| Crystal | Space group | Method | Film extinction coefficient at 248 nm | Refractive index n of the film at 248 nm |
|---|---|---|---|---|
| half-Heusler PtScSb | F-43m | r2SCAN+rVV10 with the gap of HSE06, with independent particles | 2.01 | 2.30 |
| titanium disulfide (TiS2) | R-3m | r2SCAN+D4 with the gap of HSE06, with independent particles | 2.16 | 2.73 |
| Y2Bi12O26Te6S | Fmm2 | r2SCAN+rVV10 with the gap of HSE06, with independent particles | 1.66 | 2.73 |
| zinc titanium nitride (ZnTiN2) | I-42d | r2SCAN with the gap of HSE06, with independent particles | 1.58 | 3.55 |